AgMnZn<sub>6</sub> in P4/mmm by DFT-r2SCAN => Mn 3d orbital occupancy per atom 5.9, occupied Mn 3d band center relative to the Fermi level -2.92 eV, Ag 4d orbital occupancy per atom 9.8, occupied Ag 4d band center relative to the Fermi level -5.81 eV, Zn 3d orbital occupancy per atom 10, occupied Zn 3d band center relative to the Fermi level -7.93 eV
GaNbPt in P6<sub>3</sub>/mmc by DFT-r2SCAN (remark: metallic, and in good metals electrons carry most of the heat) => B/G 3.01, compressional wave velocity 4.85 km s⁻¹, transverse speed of sound 2.33 km s⁻¹, Debye sound velocity v<sub>D</sub> 2.62 km s⁻¹, Debye temperature 311 K, minimal lattice thermal conductivity (k<sub>min</sub>) 0.84 W m-1 K-1
Zr2ON2 in P1 by DFT-r2SCAN => minimum Zr–N interatomic distance 2.10 angstrom, minimum Zr–O interatomic distance 2.13 angstrom
RuTh in Cmcm by DFT-r2SCAN => average volume of thorium atoms by Bader partitioning 22.5 Å3, average volume of ruthenium atoms by Bader partitioning 22.1 Å3